DFT results

compound, space group, system, functional, remark, result
single Ru adatom on Ni-substituted W(110) (Ni in 1/4 of the top layer), -, -, r2SCAN+rVV10, the added element's arrangement is assumed, "nearest-neighbour distance to W at the saddle point for the most facile hop 2.29 angstrom; adatom height at the transition state of the easiest hop, relative to the clean surface's outermost atom 1.85 angstrom; Bader charge at the transition state for the most favourable hop -0.51 e; magnitude of the adatom's Hirshfeld spin moment at the transition state of the lowest-barrier hop 0.50 μ_B"
a-InGaZnO4 (cooling rate 3 K/ps), -, "O atom (bonded to 2 Ga and 2 Zn; 3.75 Å from the defect) at interstitial H (charge +1; as a hydroxyl; nearest metals In at 2.5 Å, In at 2.7 Å, In at 2.7 Å, Zn at 2.7 Å and Ga at 2.7 Å)", r²SCAN, such values missed their lab check; a learned potential made the glass, electric quadrupole coupling constant C_Q of the O-17 nucleus -3.06 MHz; η_Q 0.33
amorphous Si3N4 with 4.3 NH2 and 4.3 NH per 100 Å² of surface, -, "reaction [C2H3O2]* + WCl5 → Cl* + [C2H3O2]WCl4 at a full inhibitor layer of acetic acid (bound by AcOH + NH2* → C2H3O2* + NH3; 4.3 per nm²), less one molecule per cell,, 1.16 nm² cell, gas at 10 Pa", transition-state theory on HSE06-D3(BJ)//r2SCAN+rVV10, not checked against measurements; its edge-sharing tetrahedra may be unusually reactive; one patch of a glass that a learned potential made; the slab has a lower form; with estimated vibrations, log10 of the rate constant from the adsorbed state in s⁻¹ at 400 °C -2.7
"reaction Si(SiH3)(OH)2-SiH3 + NH2O⁻ (Si-Si cleavage, aqueous, Si cluster model)", -, "3 further explicit waters, etchant at 1 mol/L, associative path", LC-ωPBE-D3(BJ)/SMD//B3LYP-D4, this method missed its lab check, "ΔG_RC relative to isolated reactants (T = 25 °C) -24.1 kJ mol⁻¹; relative Gibbs energy of TS1 (Si-O formation, 25 °C, separated reactants taken as zero) 9.7 kJ mol⁻¹; free energy of intermediate 1 (adduct) at 25 °C with respect to the separated reactants -1.7 kJ mol⁻¹; G_rel of the second TS (Si–Si bond rupture, 25 °C, zero at the isolated reactants) 15.0 kJ mol⁻¹; Gibbs free energy of the second intermediate (bond cleaved, new group on the central atom) relative to the separated reactants at 25 °C 2.7 kJ mol⁻¹; relative Gibbs energy of the third transition state (hydrogen transfer, 25 °C, separated reactants = 0) 3.4 kJ mol⁻¹"
α-cristobalite SiO2(101) surface with 4.9 single silanol groups per nm², -, "surface O atom (bonded to H and Si, and to Al of the adsorbate; donating an H bond to O; 0.2 Å below the adsorbate-free surface's top heavy atom) beside intact adsorbed Al2Me6, coverage 0.61 per nm²", r2SCAN+rVV10, "partly dissociated, with a bond stretched by over 18%", interatomic distance between bonded O and H atoms 0.99 angstrom; interatomic distance between bonded O and Si atoms 1.68 angstrom; O–Al bond length to the adsorbate 1.96 angstrom; H-to-acceptor separation in the H bond donated to oxygen 1.90 angstrom
process AuCl(g) + e⁻ → Au⁺(g) + Cl(g) + 2e⁻, -, -, B2GP-PLYP-D3(BJ)//ωB97X-D3(BJ), not checked against measurements, thermodynamic threshold energy at 0 K 12.07 eV
"silicon (100) surface (2×1) whose dimers each carry one hydrogen atom and one NH2 group, with all the groups on the same side of the row", -, "surface N atom (bonded to 2 H and Si, and to Mo of the adsorbate; 0.1 Å below the adsorbate-free surface's top heavy atom; N-Si 1.80 Å, N-adsorbate Mo 2.35 Å) beside intact adsorbed MoO2Cl2, coverage 0.85 per nm²", PBEsol ΔSCF on r2SCAN+rVV10 geometries, "its lab check passed, but had no case like this; at best metastable, as a reacted form is lower", N 1s XPS peak position on a binding-energy scale zeroed at the adsorbate-free surface's vacuum level and calibrated with one measured line 403.12 eV
amorphous HfO2 at zero adsorbate coverage, -, "reaction Hf* + SiF4(g) → [1 Si in Hf's place]* + HfF4(g) at a top Hf atom (originally bonded to 5 O), 1.19 nm² cell", HSE06-D3(BJ)//r2SCAN+rVV10, not checked against measurements; one patch of a glass that a learned potential made, calculated reaction energy of the conversion reaction 1.17 eV
"Cl adsorbed on clean Al(111), coverage 3.6 nm⁻²", -, "removal of one surface atom as AlCl3(g), 0.83 nm² cell", r2SCAN+rVV10, "not checked against measurements; a rebuilt layer, which a real surface needn't reach; an upper bound", "E_removal (easiest site found, any ligands from the surface) 1.24 eV"
step in which adsorbed CCCHCCHO and adsorbed O react to give adsorbed CCCHCCO and adsorbed OH on Cu(111), -, -, harmonic transition-state theory on optB88-vdW//rev-vdW-DF2, the same calculation in rev-vdW-DF2 missed its lab check on barriers, "log10 of the forward rate constant in s⁻¹ at 200 °C, per site at unit coverages 1.2; log10 of the forward rate constant in s⁻¹ at 300 °C, per site at unit coverages 3.4; log10 of the forward rate constant in s⁻¹ at 400 °C, per site at unit coverages 5.0; log10 of the reverse rate coefficient in s⁻¹ per surface site at 300 °C, for unit coverages of the reacting species 1.9"
amorphous 4:1:1 indium-gallium-zinc oxide, -, "random atom, defect-free", r2SCAN ΔSCF, not checked against measurements; a learned potential made the glass, "O 1s BE shift vs. the defect-free film's O mean (average of 32 sites) 0.02 eV; shift in O 1s core-electron binding energy (ΔCEBE) from the O average of the film without defects, minimum of 32 sites -0.48 eV; maximum ΔE_B(O 1s) over 32 sites, referenced to the mean for O in the defect-free film 0.86 eV; 1σ spread of the O 1s core-level binding-energy shift over 32 sites 0.33 eV; ΔBE(O 1s) vs. the defect-free film's O mean, avg. of the 7 sites bonded to 2 In + 1 Ga 0.00 eV; O 1s BE shift vs. the defect-free film's O mean (average of the 3 sites with 2 In, 1 Ga, and 1 Zn nearest neighbors) 0.34 eV"
gas-phase dissociation AlH(CF3)⁺ (rearranged) → AlH⁺ + CF3, -, -, ωB97M-V//ωB97X-D3(BJ), not checked against measurements, energy change on dissociation at 0 K 3.97 eV
the reaction MoO(NH3)(OH)* → MoO(NH2)(OH)* + H* on Mo/N-terminated β-Mo2N(001), -, -, harmonic transition-state theory on optB88-vdW//rev-vdW-DF2, "the same calculation in rev-vdW-DF2 missed its lab check on barriers; the barrier may be too low, as DFT didn't follow the whole path", "base-10 logarithm of the forward reaction rate constant in s⁻¹ at 200 °C 1.9; base-10 logarithm of the forward reaction rate constant in s⁻¹ at 300 °C 3.7; base-10 logarithm of the forward reaction rate constant in s⁻¹ at 400 °C 5.0; log10 of the reverse rate coefficient in s⁻¹ per surface site at 300 °C, for unit coverages of the reacting species 0.8"
wurtzite-structure AlN containing 8.33 at.% magnesium and 8.33 at.% zirconium relative to total cations, -, "(0001) film at -1% biaxial strain, one quasi-random Al40Mg4Zr4N48 cell", LDA, not checked against measurements, "static dielectric constant perpendicular to c at fixed strain 8.84; κ_33 (static, fixed strain) 11.33"
ZnEt2 adsorbed on bare Cu2O(111), -, "coverage 0.81 per nm², reacted: split into ZnC2H5 (on Cu and O) and C2H5O (with O from the surface, unbound), 1 Zn-C bond opened", ωB97M-V//r2SCAN+rVV10, not checked against measurements; other products may be lower, "ΔE_ads, reactive, from the gas phase (exothermic < 0) -2.39 eV"
adsorbate-free Si(001)-(2×1), -, "reaction AsH2C(CH3)3(g) → AsHC(CH3)3* + H* (dissociative adsorption) at the two atoms of one dimer (bare Ge and bare Ge), 2.36 nm² cell", HSE06-D3(BJ)//r2SCAN+rVV10, not checked against measurements, E_ads before reaction (negative = bound) -1.66 eV; reaction energy from separated reactants to product -2.11 eV
free-standing (101) slab of polar orthorhombic (Pca21) ZrO2 with 8 cation layers, -, "polar axis c, with 1 H2O taken up on each face and 1 × (H⁺ taken off on the positive face and H⁺ added on the negative face) per 37 Å² cell", r2SCAN+rVV10, not checked against measurements; sensitive to the arrangement of H, "difference in vacuum energy level, positively poled face minus negatively poled face -0.43 eV; IP − IP_bare (each from the bulk valence band edge and averaged over both faces) -0.34 eV"
the gas-phase ion-pair formation e⁻ + Nb(O)Me2 → Nb(O)Me⁺ + CH3⁻ + e⁻, -, -, CCSD(T)//ωB97X-D3(BJ), not checked against measurements; some of this molecule's thresholds have a large triples correction, thermodynamic threshold energy at 0 K 10.26 eV
zincblende ZnO with 4.17% In and 2.08% charge-compensating vacancies on the cation sublattice, -, "stress-free, one quasi-random Zn45In2O48 cell", HSE06 on r2SCAN+rVV10 geometries, not checked against measurements, energy relative to the wurtzite phase 23.4 meV per formula unit
CH2NCH2* → CH2NCH* + H* on Ir(111), -, -, rev-vdW-DF2, not checked against measurements, reaction energy with each species adsorbed separately -0.25 eV
Si dangling bond (backed by two Ge and one Si) with added H near the interface of HfO2/SiO2 on Si0.75Ge0.25(001) strained to Si, -, "0.6 Å into the Si0.75Ge0.25 from interface 4, the lower (001) face of Si0.75Ge0.25 against SiO2", r²SCAN, one site in one model; a lower structure may be missing; the same calculation in HSE06 missed its lab check, binding energy (positive if bound) relative to interstitial H 6.6 Å into the Si0.75Ge0.25 (Fermi level at the VBM of Si0.75Ge0.25) 2.25 eV; binding energy (positive if bound) relative to interstitial H 6.6 Å into the Si0.75Ge0.25 (Fermi level at mid-gap of Si0.75Ge0.25) 2.53 eV; binding energy (positive if bound) relative to interstitial H 6.6 Å into the Si0.75Ge0.25 (Fermi level at the CBM of Si0.75Ge0.25) 1.98 eV
second transition state in the aqueous cleavage of the Ti-N bond of Ti(OH)3-NHTi(OH)3 (a cluster model of the oxidised surface of a nitride of Ti) by H2SO4, -, "3 further explicit waters, etchant at 1 mol/L, its parts already together, a path on which the metal first binds the new group; at this point: Ti-O forms", ωB97M-V/SMD//B3LYP-D4, -, WBI of the Ti–N bond to the leaving group 0.54; IAO atomic charge at the Ti centre 1.49 e; IAO charge on the leaving N -0.92 e; Wiberg bond order of the Ti–O bond being formed 0.09
the reaction CH3CH* → CH3C* + H* on Ru(0001), -, -, RPBE//rev-vdW-DF2, not checked against measurements, reaction energy with each species adsorbed separately -0.69 eV
organosilicate glass (SiCOH) with 25% of its bridges as Si-CH2-Si (Si32C16O48H32 model), -, "reaction Si-O + H2 → Si-H + H-O of one molecule with one Si-O bond, at one 1.62 Å bond picked as typical, with the attacked Si bonded to 3 O and 1 C, and the leaving O to 2 Si at an angle of 138° to the bond", r2SCAN on r2SCAN+rVV10 geometries, the same calculation in r2SCAN+rVV10 missed its lab check on reaction energies; the glass is a bond-switching model, E(product) − E(empty glass) − E(free molecule) 2.05 eV
SiCl3I* on Ni/Si-terminated NiSi(111), -, -, detailed balance with unit sticking on r2SCAN+rVV10//rev-vdW-DF2, the same calculation in rev-vdW-DF2 missed its lab check on binding energies, log₁₀ of the desorption rate coefficient in s⁻¹ at 200 °C 10.8; log₁₀ of the desorption rate coefficient in s⁻¹ at 300 °C 11.7; log₁₀ of the desorption rate coefficient in s⁻¹ at 400 °C 12.3
the reaction CH3CNCH3* → CH3CNCH2* + H* on Al-terminated θ-CuAl2(001), -, -, RPBE//rev-vdW-DF2, -, E_a from the adsorbed reactant 0.92 eV
"fluorinated wurtzite ZnO(10-10), with 11.9 F per nm²", -, "surface O atom (bonded to 3 Zn, and to Hf of the adsorbate; 1.7 Å below the adsorbate-free surface's top heavy atom) beside reacted HfCl4 (split into Cl3Hf (on F, O and Zn) and Cl (on Zn)), coverage 0.75 per nm²", r2SCAN+rVV10, "the surface is metastable, as it has a lower form; other products may be lower", min. O-Zn bond distance 1.90 angstrom; d_max(O–Zn) 2.28 angstrom; O–Hf bond length to the adsorbate 2.10 angstrom
amorphous 2:1:1 indium-gallium-zinc oxide, -, "O atom (neighbours Zn at 2.07 Å (which has 4 O), In at 2.10 Å (5 O), In at 2.11 Å (5 O), In at 2.40 Å (6 O); 3.09 Å from the defect) at an O vacancy (charge +1; the missing O was bonded to 3 In and 1 Zn; nearest metals In at 2.1 Å, Zn at 2.2 Å, In at 2.2 Å, In at 2.6 Å and Ga at 3.3 Å)", r²SCAN, not checked against measurements; a learned potential made the glass; it may ionize in a larger cell; this form is never the stable one in HSE06, isotropic ¹⁷O hyperfine constant a_iso -54.1 MHz; principal ¹⁷O hyperfine coupling constant of smallest magnitude -46.8 MHz; intermediate-magnitude principal component of the oxygen-17 hyperfine interaction -46.9 MHz; largest-magnitude principal component of the oxygen-17 hyperfine interaction -68.8 MHz
amorphous In-Ga oxide (In:Ga = 1:1), -, "O atom (bonded to 3 In and 1 Ga; 2.85 Å from the defect) at an O vacancy holding two H (charge +2; as one H on metal and a hydroxyl; the missing O was bonded to 1 In and 2 Ga; nearest metals Ga at 1.6 Å, In at 2.1 Å, Ga at 2.7 Å, Ga at 3.0 Å and In at 3.2 Å)", r²SCAN, "such values missed their lab check; a learned potential made the glass; the sign means little, as η is near 1", electric quadrupole coupling constant C_Q of the O-17 nucleus 2.64 MHz; η_Q 0.91
gaseous PO(OH)2, -, name: dihydroxooxophosphorus, ωB97X-D3(BJ), -, vibrational zero-point energy 0.892 eV; minimum harmonic frequency ω_min 128 cm⁻¹; highest harmonic frequency ω_max 3854 cm⁻¹
Hf2Si, I4/mcm, paired Hf and Si vacancies, RPBE, the same calculation in r2SCAN missed its lab check on diffusion in compounds; a lower path may exist, "activation energy for migration within the ab plane 1.54 eV; activation enthalpy of diffusion perpendicular to c, ΔH_f + ΔH_m, at stoichiometry and 300 °C 7.12 eV"
the gas-phase reaction SiMe2Cl2 + H2O → SiMe2Cl(OH) + HCl, -, -, CCSD(T)//PBE0-D3(BJ), not checked against measurements; the barrier from the reactants' complex may be much higher, "enthalpy of activation at 298 K (one step, relative to separated reactants) 71.6 kJ mol⁻¹"